[HSE06-D3(BJ)//r2SCAN+rVV10] H-terminated Ge(110) (one H per surface Ge atom), etch step (*Ge)(*GeH)GeF2 + HF(g) + HF(g) → (*Ge)GeF3 + *GeH2 + HF(g) (HF breaking the Ge-Ge chain bond, with a second HF as the proton's relay; once the site has reacted with 1 HF), 1.36 nm² cell (remark: its k-points omit Γ, so the gap may be too wide): calculated pre-reaction bandgap of the thin slab with surface states = 2.40 eV, highest occupied level of the slab relative to the vacuum level before reaction = -5.41 eV, vacuum-referenced lowest unoccupied eigenvalue of the slab prior to the step = -3.01 eV, calculated thin-slab band gap including surface states at the transition state = 1.39 eV, calculated band gap Eg of the thin slab after reaction (surface states included, any gas-phase product removed) = 2.16 eV, highest occupied energy level of the slab relative to vacuum after the reaction step and removal of any gaseous product = -5.67 eV
[HSE06-D3(BJ)//r2SCAN+rVV10] α-cristobalite SiO2 (101) slab, NH2 coverage 4.9 nm⁻², etch step (*O)2Si(OH)2 + H2O(g) → (*O)Si(OH)3 + *OH (H2O breaking the Si-O back bond; once the site has reacted with 1 H2O), 1.63 nm² cell (remark: the surface is metastable, as it has a lower form): calculated pre-reaction bandgap of the thin slab with surface states = 6.25 eV, highest occupied level of the slab relative to the vacuum level before reaction = -7.06 eV, vacuum-referenced lowest unoccupied eigenvalue of the slab prior to the step = -0.82 eV, calculated thin-slab band gap including surface states at the transition state = 6.22 eV, calculated band gap of the thin slab with adsorbed products, including surface states = 5.71 eV
[HSE06-D3(BJ)//r2SCAN+rVV10] F-terminated Si(110) (one F per surface Si atom), etch step H(g) → H (on the site's own Si), with the surface's Si-Si parted (the first reaction of H• near the Si-Si back bond of (*Si)(*SiF)SiF2; once the site has reacted with 1 F2), 1.25 nm² cell (remark: its k-points omit Γ, so the gap may be too wide): calculated pre-reaction bandgap of the thin slab with surface states = 2.45 eV, highest occupied level of the slab relative to the vacuum level before reaction = -7.45 eV, vacuum-referenced lowest unoccupied eigenvalue of the slab prior to the step = -4.99 eV, calculated band gap of the thin slab with adsorbed products, including surface states = 1.40 eV
[HSE06-D3(BJ)//r2SCAN+rVV10] hydroxylated monoclinic HfO2(-111), with 2.3 terminal OH and 2.3 bridging OH per nm², reaction O-H* + Si2H6 → O-SiH3* + SiH4 (first ligand exchange), 1.31 nm² cell: calculated pre-reaction bandgap of the thin slab with surface states included = 5.93 eV, highest occupied level of the slab relative to the vacuum level before the reaction = -7.75 eV, lowest unoccupied eigenvalue of the slab prior to the step (E_vac = 0) = -1.82 eV, calculated band gap of the thin slab after the reaction step (surface states included, any gas-phase product removed) = 5.92 eV, highest occupied level of the slab relative to the vacuum level after the reaction and removal of any gaseous product = -7.86 eV, energy of the slab's lowest unoccupied state relative to the vacuum level after reaction and removal of any gas-phase product = -1.94 eV